Computed values

HfBeAs (P4/nmm)
functional: DFT (r2SCAN)
magnetic moment: 0.0 μB per atom

NbMo₂Si₆ (Fmmm)
functional: r²SCAN+rVV10
magnetic moment: 0.0 μB per atom

RaTeI (Pma2)
functional: r²SCAN+rVV10
magnetic moment: 0.0 μB per atom

Ca(HSeO₃)₂·H₂O (P1̄)
functional: r²SCAN+rVV10
magnetic moment: 0.0 μB per atom

Zr₄PdSb (I422)
functional: DFT (r2SCAN)
magnetic moment: 0.0 μB per atom

Ga(NH₃)H₃ (ammonia gallane) (P3̄)
functional: HSE06+D3
magnetic moment: 0.0 μB per atom

Li₂CdAl (F4̄3m)
functional: DFT (PBEsol)
magnetic moment: 0.0 μB per atom

LuPtZn (Pnma)
functional: r²SCAN+rVV10
magnetic moment: 0.0 μB per atom

DyS₂ (dysprosium disulfide) (P4/nmm)
functional: DFT (r2SCAN)
remark: 4f moments left out
magnetic moment: 0.0 μB per atom

Zr₅Ir₃H (P6₃/mcm)
functional: DFT (r2SCAN)
magnetic moment: 0.0 μB per atom

double perovskite BaSmCo₂O₆
functional: DFT (r2SCAN)
remark: 4f moments left out
magnetic moment: 0.4 μB per atom

MgGa2Se2S2 (R-3m)
functional: r²SCAN+rVV10
magnetic moment: 0.0 μB per atom

Na2La2Ti3O10 (I4/mmm)
functional: DFT (r2SCAN)
magnetic moment: 0.0 μB per atom

NiGaGe (F4̄3m)
functional: DFT (r2SCAN)
magnetic moment: 0.0 μB per atom

Ga₃SbSe₂Br₂ (Imm2)
functional: DFT (r2SCAN)
magnetic moment: 0.0 μB per atom

MgCd₄Se₅ (I4̄)
functional: r²SCAN+rVV10
magnetic moment: 0.0 μB per atom

Ca₂BrF₂ (P4/nmm)
functional: HSE06+D3
magnetic moment: 0.0 μB per atom

BaCaNCl (R3m)
functional: r²SCAN+rVV10
magnetic moment: 0.0 μB per atom

LiRh₆BP₃ (P6̄m2)
functional: DFT (r2SCAN)
magnetic moment: 0.0 μB per atom

AgI (Cm)
functional: DFT (r2SCAN)
magnetic moment: 0.0 μB per atom

SrTlIn₃ (I4mm)
functional: DFT (r2SCAN)
magnetic moment: 0.0 μB per atom

Li₂MgAs (F4̄3m)
functional: DFT (PBE)
magnetic moment: 0.0 μB per atom

MgGeF₆ (magnesium hexafluorogermanate) (R3̄)
functional: DFT (r2SCAN)
magnetic moment: 0.0 μB per atom

Li₂Ge₂O₅ (lithium digermanate) (P4/nmm)
functional: DFT (r2SCAN)
magnetic moment: 0.0 μB per atom